Computed values

cassiterite (tin(IV) oxide), Sn-site Zn, charge -1, spin 1/2, about Cs symmetry, nucleus: Sn with 6 O at 2.02 to 2.09 Å, 4.82 Å from the atom with the most spin, mean of 2 alike by PBEsol on HSE06 geometries (remark: the isotropic part lacks core polarization) => isotropic ¹¹⁹Sn hyperfine coupling constant A_iso 34.8 MHz, axial component b of the tin-119 hyperfine tensor (A∥ = A_iso + 2b) -0.22 MHz